Calculated properties

Formula & Space group & Theory & Result \\
\hline
tetragonal GaTaRh$_{2}$ & I4/mmm & DFT-r2SCAN & principal EFG component V$_{zz}$ at the Ga site 2.15 ×10²¹ V/m²; gallium electric field gradient (EFG) asymmetry parameter 0.00; absolute value of the nuclear quadrupole coupling constant of gallium 8.89 MHz; position of the highest-frequency peak in the gallium NQR spectrum 4.45 MHz \\
Na2LiCoF6 & I4/m & r2SCAN+U & principal EFG component V$_{zz}$ at the Na site -0.89 ×10²¹ V/m²; sodium electric field gradient (EFG) asymmetry parameter 0.00; absolute value of the nuclear quadrupole coupling constant of sodium 2.24 MHz; position of the highest-frequency peak in the sodium NQR spectrum 1.12 MHz; principal EFG component V$_{zz}$ at the Li site 0.023 ×10²¹ V/m²; lithium electric field gradient (EFG) asymmetry parameter 0.01 \\